Computed values

CHGNet 0.3.0 (machine-learned potential) run on orthorhombic GeO4Sn (Cmmm), ε_biax = +3% in the (010) plane, all other strains zero finished: lowest optical phonon frequency at Γ (imaginary shown as negative) = 123.7 1/cm
GFN1-xTB (tight binding) run on tetragonal AsIn2P (P-4m2) finished: lowest optical phonon frequency at Γ (imaginary shown as negative) = 33.30 1/cm
MACE-MPA-0 (machine-learned potential) run on trigonal As2GaIn (P3m1) finished: lowest optical phonon frequency at Γ (imaginary shown as negative) = 38.59 1/cm
rigid-ion Morse (force field) run on cubic BaO3Ti, +1% strain along [110], no Poisson relaxation finished: lowest optical phonon frequency at Γ (imaginary shown as negative) = 185.7 1/cm
PET-MAD-S 1.6 (machine-learned potential) run on cubic AgAu2In (F-43m) finished: lowest optical phonon frequency at Γ (imaginary shown as negative) = 77.57 1/cm
bond-order (force field) run on wurtzite TeZn, -3% strain along [0001], no Poisson relaxation finished: lowest optical phonon frequency at Γ (imaginary shown as negative) = 60.85 1/cm
GGA-PBE run on TiSi (Cmmm), +2% uniaxial strain along [100], other dimensions held finished: lowest optical phonon frequency at Γ (imaginary shown as negative) = 132.5 1/cm
r²SCAN run on cubic perovskite O3PbSn finished: lowest optical phonon frequency at Γ (imaginary shown as negative) = -105.8 1/cm
GGA-PBEsol run on cubic AgLi3 (Fm-3m), +0.8% equibiaxial strain in (001) finished: lowest optical phonon frequency at Γ (imaginary shown as negative) = 171.3 1/cm
rev-vdW-DF2 run on HfSSe (P-3m1), at 2 GPa finished: lowest optical phonon frequency at Γ (imaginary shown as negative) = 22.46 1/cm
PET-MAD-S 1.6 (machine-learned potential) run on pyrite-type P2Pt (Pa-3) finished: lowest optical phonon frequency at Γ (imaginary shown as negative) = 118.7 1/cm
PET-OMAD-S (machine-learned potential) run on 2H-GeSi, uniaxial strain ε = +1.2% along [11-20] finished: lowest optical phonon frequency at Γ (imaginary shown as negative) = 68.36 1/cm
rigid-ion Morse (force field) run on Li6ZnO4 (P42/nmc) finished: lowest optical phonon frequency at Γ (imaginary shown as negative) = 149.3 1/cm
GGA-PBEsol run on orthorhombic F2INaO2 (Cmcm), +2.4% equibiaxial strain in (010) finished: lowest optical phonon frequency at Γ (imaginary shown as negative) = 53.39 1/cm, orientationally averaged electronic relative permittivity ε_r,∞ = 2.705, zero-frequency electronic refractive index (directional average) = 1.645
GGA-PBE run on BaSrTi2O6 (P4mm) finished: lowest optical phonon frequency at Γ (imaginary shown as negative) = -98.12 1/cm, orientationally averaged electronic relative permittivity ε_r,∞ = 5.902, zero-frequency electronic refractive index (directional average) = 2.429, optical birefringence (extraordinary minus ordinary) = -0.173 [experiment: Ba0.5Sr0.5TiO3 (alloy, Pm-3m): electronic permittivity = 5.48 (298 K, square of refractive index, film deposited at 50% OMR, refractive index squared), refractive index = 2.45 (film, at 470 nm, 298 K)]
MEAM (force field) run on monoclinic CoFe5Mn (Cm) finished: lowest optical phonon frequency at Γ (imaginary shown as negative) = 134.6 1/cm